G0W0 from r2SCAN (with r2SCAN's spin-orbit coupling added) run on Y2O2(O2) in #14 finished: calculated direct QP gap (G₀W₀+SOC) = 5.96 eV, calculated energy difference between the lowest direct and fundamental quasiparticle gaps (G₀W₀ including spin–orbit coupling) = 0.19 eV